U2Ba2Rb2O9 [C2, #5] by r²SCAN -> magnetic moment 0.00 μB per atom
TiNi2O4 [I4/mmm, #139] by r2SCAN+U -> magnetic moment 0.00 μB per atom
CoBa2Se4 [P2/m, #10] by r2SCAN+rVV10 -> magnetic moment 0.00 μB per atom
IrPt3KO8 [R-3m, #166] by r²SCAN -> magnetic moment 0.00 μB per atom
WVO4 [C2/m, #12] by r²SCAN -> magnetic moment 0.33 μB per atom
Be2WC2 [P-3m1, #164] by r²SCAN -> magnetic moment 0.00 μB per atom
Pt5TiGd2Se [I4/mmm, #139] by r²SCAN -> magnetic moment 0.00 μB per atom
LaCsO2 [P63/mmc, #194] by r²SCAN -> magnetic moment 0.00 μB per atom
CuAgO2 [P63/mmc, #194] by r²SCAN -> magnetic moment 0.00 μB per atom
Pd3Ti3Si2P [P-62m, #189] by r²SCAN -> magnetic moment 0.00 μB per atom
LiNi2OsO6 [Pmn21] by r²SCAN -> magnetic moment 0.10 μB per atom
K2BC3N3 [P-62m, #189] by r²SCAN -> magnetic moment 0.00 μB per atom
CoMnO3(OH) [P21] by r²SCAN -> magnetic moment 0.00 μB per atom
MgLu2O4 [Fd-3m, #227] by r2SCANh -> magnetic moment 0.00 μB per atom
NbRb2HO3 [I4mm, #107] by HSE06 -> magnetic moment 0.00 μB per atom
PtSeS [Pnma, #62] by r2SCAN+rVV10 -> magnetic moment 0.00 μB per atom
FePS [P21/c, #14] by r2SCAN+rVV10 -> magnetic moment 0.00 μB per atom
Al3Ni2Sc3 [Cmcm, #63] by PBE -> magnetic moment 0.00 μB per atom
GaPdHf [Pnma, #62] by r²SCAN -> magnetic moment 0.00 μB per atom
Mn2BaSb2 [I4/mmm, #139] by PBE -> magnetic moment 0.00 μB per atom
Ni2CeGe2 [I4/mmm, #139] by r²SCAN -> magnetic moment 0.00 μB per atom
Y3NiAl5 [P-62m] by r²SCAN -> magnetic moment 0.00 μB per atom
PdSr7 [I4/m, #87] by r²SCAN -> magnetic moment 0.00 μB per atom
TiCa2F6 [P-3m1, #164] by r²SCAN -> magnetic moment 0.22 μB per atom
InGdSr2S4 [I4/mmm, #139] by PBE -> magnetic moment 0.00 μB per atom
Cs2PbSnI6 [Fm-3m] by HSE06 -> magnetic moment 0.00 μB per atom
GaAgI4 [Pmn21, #31] by r2SCAN+rVV10 -> magnetic moment 0.00 μB per atom
CdSi4P4Cl2 [P312, #149] by r2SCAN+rVV10 -> magnetic moment 0.00 μB per atom
SnCoAs2O6 [I-42d, #122] by r2SCAN+U -> magnetic moment 0.00 μB per atom
BaC2O4F2 [Ccce, #68] by r²SCAN -> magnetic moment 0.00 μB per atom
Ag2NiO2 [P-3m1] by r²SCAN -> magnetic moment 0.03 μB per atom
Zn3Ni2Ca12 [I4/mmm, #139] by r²SCAN -> magnetic moment 0.00 μB per atom